Calculations on the neutral point defect Zn<sub>Ag</sub> in monoclinic AgZn<sub>4</sub> (C2/m) (30-atom cell, Zn-rich growth conditions) with r²SCAN+D4 (remark: doubtful: it includes the strain energy of another functional's geometry) yield a formation energy of 0.35 eV.

Calculations on the neutral point defect N<sub>Al</sub> (next to 4 P) in trigonal Ga<sub>2</sub>Al<sub>2</sub>NP<sub>3</sub> (P3m1) (32-atom cell, chemical potentials of the pure elements) with LDA (remark: doubtful: it includes the strain energy of another functional's geometry) yield a formation energy of 3.73 eV.

With optB88-vdW, we obtain for the neutral point defect V<sub>Ag</sub> (next to 7 Ag, 2 Au and 2 Sn) in trigonal Au<sub>3</sub>Ag<sub>7</sub>Sn (P3m1) (33-atom cell, chemical potentials of the pure elements) (remark: doubtful: it includes the strain energy of another functional's geometry) a formation energy of 0.18 eV.

With vdW-DF2, we obtain for the neutral point defect V<sub>Ca</sub> (9-fold site) in orthorhombic Ca<sub>5</sub>Cu<sub>2</sub>In (Fmmm) (32-atom cell, chemical potentials of the pure elements) (remark: doubtful: it includes the strain energy of another functional's geometry) a formation energy of 1.08 eV.

With HSE06, we obtain for the neutral point defect Se<sub>Pb</sub> (next to 4 Se and 2 Te) in orthorhombic Pb<sub>4</sub>Se<sub>3</sub>Te (Cmmm) (32-atom cell, chemical potentials of the pure elements) (remark: doubtful: it includes the strain energy of another functional's geometry) a formation energy of 2.09 eV.

Calculations on a neutral Se-on-Mo antisite in W2MoSe2Te4 (P-6m2) (36-atom cell, from the pure elements) with rVV10 yield a formation energy of 3.74 eV.

Calculations on the neutral point defect B<sub>i</sub> in cubic ScRh<sub>3</sub>C (Pm-3m) (35-atom cell, chemical potentials of the pure elements) with MACE-MPA-0 (machine-learned potential) yield a formation energy of 0.88 eV.

With PBEsol, we obtain for the neutral point defect Mg<sub>Y</sub> (site 1 of 2) in monoclinic MgY<sub>8</sub>S<sub>4</sub> (C2/m) (26-atom cell, chemical potentials of the pure elements) (remark: doubtful: it relaxed to a cell whose proportions differ from the given one's by over 8%) a formation energy of 1.40 eV.

With r²SCAN, we obtain for a neutral Lu vacancy in LuF3 (Pm-3m) (32-atom cell, Lu-rich) a formation energy of 20.60 eV.

With PET-OMAD-S (machine-learned potential), we obtain for the neutral point defect V<sub>In</sub> (site 1 of 3) in tetragonal Y<sub>2</sub>AuIn<sub>8</sub> (P4/mmm) (33-atom cell, chemical potentials of the pure elements) a formation energy of 0.92 eV.

With r²SCAN+rVV10+SOC, we obtain for the neutral point defect V<sub>Sr</sub> (7-fold site) in triclinic Sr<sub>8</sub>In<sub>2</sub>P (P-1) (33-atom cell, chemical potentials of the pure elements) (remark: doubtful: it includes the strain energy of another functional's geometry) a formation energy of 1.72 eV.

Calculations on the neutral point defect Pt<sub>Al</sub> (site 1 of 5) in monoclinic Pt<sub>3</sub>Cu<sub>2</sub>Al<sub>10</sub> (C2/m) (45-atom cell, chemical potentials of the pure elements) with HSE06 (remark: doubtful: it includes the strain energy of another functional's geometry) yield a formation energy of 0.99 eV.